ScAlO3 in C2/m, -1.6% biaxial strain in the (001) plane / GGA-PBEsol / min. optical phonon freq. at Γ (imag. as negative) 107.5 1/cm / mean high-frequency relative permittivity 3.817 / polarization-averaged long-wavelength refractive index 1.954